First-principles data

At the optB88-vdW//rev-vdW-DF2 level, the MoI2 + H → MoI + HI reaction with all species adsorbed on Mo(111) (remark: the same calculation in rev-vdW-DF2 missed its lab check; a much lower path may exist; no saddle was found on the path) shows an energy of the proposed path's top above the separately adsorbed reactants of 2.99 eV.